a-InGaZnO4 cooled at a rate of 3 × 10¹² K/s, Zn atom (bonded to 4 O; 3.31 Å from the defect) at an O vacancy (charge +2; the missing O was bonded to 2 Ga and 1 Zn; nearest metals Ga at 1.9 Å, Zn at 1.9 Å, Ga at 2.0 Å, Zn at 3.2 Å and Zn at 3.3 Å); r²SCAN (remark: such values missed their lab check; a learned potential made the glass); ⁶⁷Zn C_Q 30.7 MHz; quadrupolar asymmetry parameter ηQ 0.58
amorphous InGaZnO_x (In/Ga/Zn molar ratio 1/3/2), Zn atom (bonded to 6 O; to 4 O without the defect; 3.70 Å from the defect) at an O vacancy (charge +2; the missing O was bonded to 1 In, 1 Ga and 1 Zn; nearest metals Zn at 1.7 Å, Ga at 2.0 Å, In at 2.3 Å, Ga at 2.6 Å and Ga at 2.8 Å); HSE06 on r2SCAN geometries (remark: such values missed their lab check; a learned potential made the glass); ⁶⁷Zn C_Q 23.0 MHz
non-crystalline In-Zn oxide of metal composition In:Zn = 1:3, Zn atom (bonded to 5 O at 2.01 to 2.15 Å), defect-free, quenched sample 1; HSE06 on r2SCAN geometries (remark: such values missed their lab check; a learned potential made the glass); ⁶⁷Zn C_Q 10.7 MHz